Calculated properties

HgZn$_{4}$SeTe$_{4}$ (R3m, no. 160) by r²SCAN → electron band mass 0.08 m_0
TaMoInC (P$\bar{3}$m1, no. 164) by MACE-MPA-0 (machine-learned potential) → Voigt–Reuss–Hill shear modulus 80.16 GPa, isotropic Young's modulus in the Voigt–Reuss–Hill (VRH) scheme 208.4 GPa, elastic constant C$_{11}$ 293.9 GPa, elastic constant C$_{12}$ 123.4 GPa, elastic constant C$_{13}$ 111.7 GPa, elastic constant C$_{33}$ 283.4 GPa
chalcopyrite MgSiN2 (I-42d), +4.5% uniaxial strain along [110], other dimensions held by GAM → strain energy per atom 19.45 meV/atom, uniaxial stress σ (positive in tension) 12.83 GPa
In4AlN5 (Imm2) by GGA-PBEsol → transverse elastic wave velocity in the polycrystal 3.100 km s⁻¹, θ$_{D}$ from elastic constants 425.1 K